layered perovskite Ca3O7Ti2 | r2SCAN | high-frequency dielectric constant: 4.88 | ε0 − ε∞: 67.1 | refr. index: 2.21 | optical anisotropy Δn: 0.043 | reflectivity below the band gap: 0.142 | electronic polarizability: 19.2 Å³ per formula unit [experiment: refractive index = 2.22 (at 589 nm, in the basal plane)]
rhombohedral Ba4HfO6 in R-3c | r2SCAN | high-frequency dielectric constant: 4.01 | ε0 − ε∞: 20.6 | refr. index: 2.00 | optical anisotropy Δn: 0.051 | reflectivity below the band gap: 0.112 | electronic polarizability: 24.1 Å³ per formula unit
Rb2MnF6 in Fm-3m | r2SCAN+U and HSE06 | high-frequency dielectric constant: 2.12 | ε0 − ε∞: 2.78 | refr. index: 1.46 | optical anisotropy Δn: 0.000 | reflectivity below the band gap: 0.034 | electronic polarizability: 9.85 Å³ per formula unit [experiment: Rb2MnF6 (hexagonal, K2MnF6 type, P63mc): refractive index = 1.5 (approximate, mean of weakly birefringent crystal)]
cubic CoSSb in P2_13 | HSE06 | high-frequency dielectric constant: 16.1 | refr. index: 4.02 | optical anisotropy Δn: 0.000 | reflectivity below the band gap: 0.361 | electronic polarizability: 9.88 Å³ per formula unit
ferrielectric CuInP2S6 | HSE06 | high-frequency dielectric constant: 5.92 | refr. index: 2.43 | optical anisotropy Δn: 0.467 | reflectivity below the band gap: 0.174 | electronic polarizability: 31.2 Å³ per formula unit
monoclinic As2La in P2_1/c | r2SCAN and r2SCAN+rVV10 | high-frequency dielectric constant: 16.1 | ε0 − ε∞: 6.49 | refr. index: 4.01 | optical anisotropy Δn: 0.316 | reflectivity below the band gap: 0.361 | electronic polarizability: 15.0 Å³ per formula unit
orthorhombic KF·2H2O in Pmc2_1 | r2SCAN and r2SCAN+rVV10 | high-frequency dielectric constant: 1.91 | ε0 − ε∞: 2.14 | refr. index: 1.38 | optical anisotropy Δn: 0.013 | reflectivity below the band gap: 0.026 | electronic polarizability: 4.95 Å³ per formula unit [experiment: refractive index = 1.352 (at 589 nm)]
tetragonal Cd5OS4 in I-4m2 | r2SCAN | high-frequency dielectric constant: 5.72 | ε0 − ε∞: 4.17 | refr. index: 2.39 | optical anisotropy Δn: 0.029 | reflectivity below the band gap: 0.168 | electronic polarizability: 33.8 Å³ per formula unit
orthorhombic perovskite HfO3Sr in Pnma | r2SCAN | high-frequency dielectric constant: 4.08 | ε0 − ε∞: 25.4 | refr. index: 2.02 | optical anisotropy Δn: 0.009 | reflectivity below the band gap: 0.114 | electronic polarizability: 8.26 Å³ per formula unit
trigonal MnO9Sn2Sr3 in P-3m1 | HSE06 | high-frequency dielectric constant: 4.51 | refr. index: 2.12 | optical anisotropy Δn: 0.017 | reflectivity below the band gap: 0.130 | electronic polarizability: 24.2 Å³ per formula unit
monoclinic KLaO3Pd in C2/m | r2SCAN | high-frequency dielectric constant: 5.15 | ε0 − ε∞: 8.55 | refr. index: 2.27 | optical anisotropy Δn: 0.539 | reflectivity below the band gap: 0.151 | electronic polarizability: 13.3 Å³ per formula unit
monoclinic Ca2CuO8Rh3 in Cm | PBEsol+U | high-frequency dielectric constant: 12.6 | ε0 − ε∞: 4.88 | refr. index: 3.54 | optical anisotropy Δn: 1.839 | reflectivity below the band gap: 0.313 | electronic polarizability: 33.2 Å³ per formula unit
triclinic C6H6CdN4O4 in P-1 | r2SCAN and r2SCAN+rVV10 | high-frequency dielectric constant: 2.96 | refr. index: 1.72 | optical anisotropy Δn: 0.345 | reflectivity below the band gap: 0.070 | electronic polarizability: 20.8 Å³ per formula unit | frequency of the highest polar LO mode: 3675 cm⁻¹
trigonal Te in P3121 | r2SCAN and r2SCAN+rVV10 | high-frequency dielectric constant: 32.8 | ε0 − ε∞: 10.5 | refr. index: 5.73 | optical anisotropy Δn: 1.416 | reflectivity below the band gap: 0.494 | electronic polarizability: 7.47 Å³ per formula unit [experiment: electronic permittivity = 39.5 (trigonal, along c), refractive index = 4.8 (single crystal, at 10600 nm, light polarisation listed as parallel, [100] acoustic wave), size of the birefringence = 1.45 (single crystal)]
orthorhombic AgAlLa2S5 in Cmc2_1 | r2SCAN | high-frequency dielectric constant: 6.97 | ε0 − ε∞: 11.7 | refr. index: 2.64 | optical anisotropy Δn: 0.024 | reflectivity below the band gap: 0.203 | electronic polarizability: 31.6 Å³ per formula unit
rhombohedral BaCa2O8P2 in R-3 | r2SCAN | high-frequency dielectric constant: 3.04 | ε0 − ε∞: 9.56 | refr. index: 1.74 | optical anisotropy Δn: 0.013 | reflectivity below the band gap: 0.073 | electronic polarizability: 15.8 Å³ per formula unit